According to detailed balance with unit sticking on r²SCAN+rVV10//rev-vdW-DF2, Pt(CH3)3Cp adsorbed on Pt(111) (remark: the same calculation in rev-vdW-DF2 missed its lab check on binding energies) has a log10 k_des(200 °C) in s⁻¹ of 0.8, a log10 k_des(300 °C) in s⁻¹ of 3.8 and a log10 k_des(400 °C) in s⁻¹ of 5.8.
At the detailed balance with unit sticking on optB88-vdW//rev-vdW-DF2 level, c-CH2CH2CH2CH2CH2CH2/Rh(100) (remark: the same calculation in rev-vdW-DF2 missed its lab check on binding energies) shows a log10 k_des(200 °C) in s⁻¹ of 6.3, a log10 k_des(300 °C) in s⁻¹ of 7.8 and a log10 k_des(400 °C) in s⁻¹ of 8.9.
At the detailed balance with unit sticking on RPBE//rev-vdW-DF2 level, NiCl2* on Al-terminated NiAl(100) (remark: the same calculation in rev-vdW-DF2 missed its lab check on binding energies) shows a log10 k_des(200 °C) in s⁻¹ of -29.5, a log10 k_des(300 °C) in s⁻¹ of -21.4 and a log10 k_des(400 °C) in s⁻¹ of -15.7.
According to detailed balance with unit sticking on RPBE//rev-vdW-DF2, Al(N(CH3)2)2(C5H5) adsorbed on Al-terminated Ni2Al3(10-11) (remark: the same calculation in rev-vdW-DF2 missed its lab check on binding energies; an adsorbate's ring lies on the surface, and has nearly left its metal) has a log10 k_des(200 °C) in s⁻¹ of 8.9, a log10 k_des(300 °C) in s⁻¹ of 11.3 and a log10 k_des(400 °C) in s⁻¹ of 12.9.
At the detailed balance with unit sticking on r²SCAN+rVV10//rev-vdW-DF2 level, HfF4 on Hf/N-terminated HfN(100) (remark: the same calculation in rev-vdW-DF2 missed its lab check on binding energies) shows a log10 k_des(200 °C) in s⁻¹ of -24.5, a log10 k_des(300 °C) in s⁻¹ of -17.3 and a log10 k_des(400 °C) in s⁻¹ of -12.2.
At the detailed balance with unit sticking on r²SCAN+rVV10//rev-vdW-DF2 level, Al(CH3CH(CH2)CH3)2(Me-amd) adsorbed on Al/Cu-terminated θ-CuAl2(101) (Me-amd: N,N'-dimethylacetamidinate) (remark: the same calculation in rev-vdW-DF2 missed its lab check on binding energies) shows a log10 k_des(200 °C) in s⁻¹ of 1.8, a log10 k_des(300 °C) in s⁻¹ of 5.0 and a log10 k_des(400 °C) in s⁻¹ of 7.2.
At the detailed balance with unit sticking on optB88-vdW//rev-vdW-DF2 level, the Si-terminated HfSi(210) slab with SiI2 adsorbed (bulk axes b < c < a) (remark: the same calculation in rev-vdW-DF2 missed its lab check on binding energies) shows a log10 k_des(200 °C) in s⁻¹ of -16.0, a log10 k_des(300 °C) in s⁻¹ of -10.3 and a log10 k_des(400 °C) in s⁻¹ of -6.3.
At the detailed balance with unit sticking on r²SCAN+rVV10//rev-vdW-DF2 level, AlHCl2 adsorbed on the ZrAl3(110) surface, D0₂₃ structure, Al-terminated (remark: the same calculation in rev-vdW-DF2 missed its lab check on binding energies) shows a log10 k_des(200 °C) in s⁻¹ of -7.2, a log10 k_des(300 °C) in s⁻¹ of -3.1 and a log10 k_des(400 °C) in s⁻¹ of -0.1.
At the detailed balance with unit sticking on RPBE//rev-vdW-DF2 level, SiF2 adsorbed on Si-terminated ZrSi2(021) (axes c < a < b) (remark: the same calculation in rev-vdW-DF2 missed its lab check on binding energies) shows a log10 k_des(200 °C) in s⁻¹ of -0.5, a log10 k_des(300 °C) in s⁻¹ of 2.5 and a log10 k_des(400 °C) in s⁻¹ of 4.5.
According to detailed balance with unit sticking on rev-vdW-DF2, CHCOH adsorbed on Al/Cu-terminated η2-CuAl(001) (axes b < c < a) (remark: this method missed its lab check on binding energies) has a log10 k_des(200 °C) in s⁻¹ of -9.4, a log10 k_des(300 °C) in s⁻¹ of -4.7 and a log10 k_des(400 °C) in s⁻¹ of -1.4.
At the detailed balance with unit sticking on rev-vdW-DF2 level, SiCl2I2 adsorbed on Co/Si-terminated CoSi2(110) (remark: this method missed its lab check on binding energies) shows a log10 k_des(200 °C) in s⁻¹ of 7.3, a log10 k_des(300 °C) in s⁻¹ of 9.0 and a log10 k_des(400 °C) in s⁻¹ of 10.1.
According to detailed balance with unit sticking on optB88-vdW//rev-vdW-DF2, CH3CH2CHCH2/Ir(100) (remark: the same calculation in rev-vdW-DF2 missed its lab check on binding energies) has a log10 k_des(200 °C) in s⁻¹ of -0.6, a log10 k_des(300 °C) in s⁻¹ of 2.6 and a log10 k_des(400 °C) in s⁻¹ of 4.8.